Formula & Space group & Case & Method & Remark & Surface formation energy [J m⁻²] \\
\hline
RuMn$_4$Hf$_5$(110) & #123 & 4.4 Å thick & r2SCAN & - & 1.73 \\
Al$_3$AgMn$_2$(110) & #123 & 7.8 Å thick & PBEsol & - & 1.81 \\
Cu$_2$NiLa(001) & #2 & 12.0 Å thick & HSE06 & doubtful: it includes the strain energy of another functional's geometry & 1.15 \\
Ti4RuAlN2 & P-6m2 & (11-20) surface, 7.3 Å film & optPBE-vdW & doubtful: it includes the strain energy of another functional's geometry & 2.38 \\
InAg$_3$Ba(100) & #107 & 7.5 Å thick & r2SCAN & - & 0.68 \\
TaMnPt2 & I4/mmm & (100) surface, 5.8 Å film & HSE03 & doubtful: it includes the strain energy of another functional's geometry & 2.11 \\
IrSn2 & Fm-3m & (311) surface, 9.6 Å film & PET-OMat-S (machine-learned potential) & - & 0.97 \\
TiHf$_3$P$_4$(11$\bar{2}$0) & #156 & 9.0 Å thick & rev-vdW-DF2 & doubtful: it includes the strain energy of another functional's geometry & 2.03 \\
Ag$_2$PtMg$_6$(10$\bar{1}$1) & #164 & 14.7 Å thick & HSE06 & doubtful: it includes the strain energy of another functional's geometry & 0.80 \\
Zn$_2$Au$_2$Pd$_5$(001) & #12 & 11.3 Å thick & PET-OMAD-S (machine-learned potential) & - & 1.53 \\
Co$_3$MoTi$_4$(110) & #123 & 4.3 Å thick & vdW-DF-C09 & doubtful: it includes the strain energy of another functional's geometry & 2.54 \\
Ca2AlSi & Amm2 & (010) surface, 15.5 Å film & PET-OMat-S (machine-learned potential) & - & 0.76 \\
Sc3Sb2S & P-3m1 & (10-10) surface, 13.6 Å film & optB88-vdW & doubtful: it includes the strain energy of another functional's geometry & 1.31 \\
In$_2$Te(010) & #12 & 10.9 Å thick & r2SCAN & doubtful: it includes the strain energy of another functional's geometry & 0.29 \\
corundum-type diindium trisulfide(10$\bar{1}$0) & - & 5.7 Å thick & sX-LDA & doubtful: it includes the strain energy of another functional's geometry & 0.46 \\
Pt$_8$Ge(100) & #139 & 16.5 Å thick & r2SCAN+SOC & doubtful: it includes the strain energy of another functional's geometry & 1.55 \\
Ag4SiSe4 & Cm & (010) surface, 17.6 Å film & HSE06 & doubtful: it includes the strain energy of another functional's geometry & 0.17 \\
Al$_2$Ru$_3$Ti(010) & #65 & 19.0 Å thick & PET-MAD-S 1.6 (machine-learned potential) & - & 2.30 \\
Pd$_3$W(100) & #59 & 4.5 Å thick & r2SCAN+SOC & doubtful: it includes the strain energy of another functional's geometry & 1.88 \\
CuIrHfSc(110) & #216 & 6.8 Å thick & vdW-DF3-opt2 & doubtful: it includes the strain energy of another functional's geometry & 1.70 \\
CuAg$_4$(110) & #47 & 4.5 Å thick & r2SCAN+SOC & doubtful: it includes the strain energy of another functional's geometry & 0.99 \\
Ag$_2$Pd$_5$La(100) & #139 & 8.3 Å thick & r2SCAN & - & 1.30 \\
quaternary Heusler SnCoRhMn(110) & - & 8.6 Å thick & PBEsol & - & 1.81 \\
SnInCu(101) & #131 & 3.6 Å thick & HSE12 & doubtful: it includes the strain energy of another functional's geometry & 0.58 \\
Zn3Sb2 & P-1 & (100) surface, 8.4 Å film & WC & doubtful: it includes the strain energy of another functional's geometry & 0.38 \\
In$_2$Y$_6$N(111) & #225 & 11.1 Å thick & HSE06 & doubtful: it includes the strain energy of another functional's geometry & 1.02 \\
Rh2Pt & P-3m1 & (0001) surface, 19.9 Å film & WC & doubtful: it includes the strain energy of another functional's geometry & 2.63 \\
RuWV$_4$(100) & #65 & 6.3 Å thick & r2SCAN+SOC & - & 3.19 \\
B2 PdCa(110) & - & 7.4 Å thick & HISS & doubtful: it includes the strain energy of another functional's geometry & 0.73 \\
BPSe$_4$(100) & #82 & 8.4 Å thick & WC & doubtful: it includes the strain energy of another functional's geometry & 0.54 \\
K3InBr4 & I4/mmm & (100) surface, 9.8 Å film & PBEsol & - & 0.11 \\
TiAgIn & P63/mmc & (11-20) surface, 7.0 Å film & PBEsol & - & 1.27 \\